Computed values

Calculations on Al2Se2ClBr in Pmm2 with PBE+D3(BJ) yield a formation energy of -1.08 eV/atom.
With SevenNet-l3i5 (machine-learned potential), we obtain for InO4ScZn in R3m a formation energy of -2.18 eV/atom.
With r2SCAN+rVV10, we obtain for B2NP in P-6m2 a formation energy of 0.11 eV/atom.
With r2SCAN+rVV10, we obtain for 1T-TaTe2 in P-3m1 (remark: doubtful: it includes the strain energy of another functional's geometry) a formation energy of -0.36 eV/atom.
With LDA, we obtain for LaO6RbZr2 in Amm2 (remark: doubtful: it includes the strain energy of another functional's geometry) a formation energy of -3.50 eV/atom.
With PBE, we obtain for Ge5SiW4 in Imm2 a formation energy of 0.83 eV/atom.
Calculations on Ag3Cd2Eu in Cmmm with SevenNet-0 (machine-learned potential) yield a formation energy of -0.25 eV/atom.
With PBE, we obtain for CCd2Mg6N in P4/mmm a formation energy of -0.11 eV/atom.
With LDA, we obtain for Ag2CoCu5 in P3m1 (remark: doubtful: it includes the strain energy of another functional's geometry) a formation energy of 0.23 eV/atom.
With SevenNet-l3i5+D3(BJ) (machine-learned potential), we obtain for PI3 in P63 a formation energy of -0.36 eV/atom. In experiments on it, the formation enthalpy is -10.9 kcal/mol, or -0.118 eV/atom (298 K, relative to white phosphorus).
Calculations on Hg6SeS2Te3 in P31m with r2SCAN yield a formation energy of -0.18 eV/atom.
Calculations on CuW in R-3m with PBEsol yield a formation energy of 0.42 eV/atom.
Calculations on H2KLiSe2 in P-4m2 with MACE-MPA-0 (machine-learned potential) yield a formation energy of -0.56 eV/atom.
Calculations on PtSb in P63/mmc (started as wurtzite) with PBEsol yield a formation energy of -0.15 eV/atom.
With PBEsol, we obtain for Ti2CoCu in P4/mmm a formation energy of -0.21 eV/atom.
Calculations on C7Si6Sn in R3m with PBE (remark: doubtful: it includes the strain energy of another functional's geometry) yield a formation energy of 0.02 eV/atom.